ωB97X-D3(BJ) run on gaseous WCl5(NHtBu)⁻, doublet, anion of: (tert-butylamido)pentachlorotungsten finished: max. bond angle Cl-W-N = 175 °